Computed values

Formula & Space group & Case & Theory & Remark & Result \\
\hline
Zn_Ru in the outermost atomic layer of Ru(0001) & - & - & rev-vdW-DF2 & this method missed its lab check on pure metals & energy to replace one ruthenium atom with zinc using the elemental solids as reservoirs -0.84 eV; energy of the impurity at this site relative to the same kind of site 4.2 Å deep (negative means more stable here) -1.32 eV \\
otherwise H-covered Si(110) & - & reaction B2H6(g) → BH3* + BH3(g) (dissociative adsorption) at two bonded surface atoms (bare Si and bare Si), 1.25 nm² cell & HSE06-D3(BJ)//r²SCAN+rVV10 with a CCSD(T) cluster correction & not checked against measurements & adsorption energy before reaction (negative if bound) -0.28 eV; reaction energy from separated reactants to separated products 0.18 eV \\
amorphous 3:2:1 indium-gallium-zinc oxide & - & O atom (bonded to 2 In and 2 Ga; 3.33 Å from the defect) at an O vacancy (charge 0; the missing O was bonded to 2 In and 1 Zn; nearest metals In at 1.6 Å, In at 2.3 Å, Ga at 2.8 Å, Zn at 2.9 Å and Ga at 3.4 Å) & HSE06 on r²SCAN geometries & such values missed their lab check; a learned potential made the glass & ¹⁷O QCC (C_Q) -3.17 MHz \\
Mn at the Σ7 (111) twist grain boundary in fcc Cu & - & substituting for Cu, 2.58 solute atoms per nm² & LDA & the solute changed the boundary's structure & magnetic moment of the Mn solute 3.38 μB \\
InGaZnO4 in a low-density amorphous state at 5.24 g/cm³ & - & O atom (bonded to 1 In, 1 Ga and 1 Zn; to 1 In, 1 Ga and 2 Zn without the defect; 2.16 Å from the defect) at an O vacancy (charge 0; the missing O was bonded to 2 In and 1 Ga; nearest metals In at 1.7 Å, In at 1.8 Å, Ga at 2.2 Å, Ga at 2.9 Å and In at 3.4 Å) & LAK on r²SCAN geometries & such values missed their lab check; a learned potential made the glass; the sign means little, as η is near 1 & ¹⁷O QCC (C_Q) -3.35 MHz \\
beta-Ga2O3 & C2/m, No. 12 & missing oxygen atom neighboring hydrogen at an interstitial site, O site, CN = 3 (Ga), d_avg = 1.91 Å, M = 1 μB (q = +2), 0 μB (q = +1), metastable at q = +1 & r2SCAN & one charge is never the lowest (negative U); the pair isn't bound at some charges; such energies were too low in their lab check & vertical PL energy, conduction band electron captured by the defect at q = +2 0.60 eV; Franck-Condon photoionization energy for electron release from charge +1 2.90 eV \\
tungsten–thallium neutral-atom pair in isolation & - & ΔE = E_pair − ΣE_atom, lowest electronic state identified & scalar-relativistic PBE0 & not checked against measurements & interaction energy ΔE_int at 1 Å 338.8 eV; interaction energy ΔE_int at 1.1 Å 215.9 eV \\
4H-SiC & - & zirconium substitutional on carbon, Wyckoff 2a site, 4-fold coordinated by Si, mean neighbour distance 1.89 Å & r²SCAN with HSE06 band edges & such peaks were too low in GaN & peak photon energy emitted if hole capture by the +1 charge state is radiative 1.33 eV \\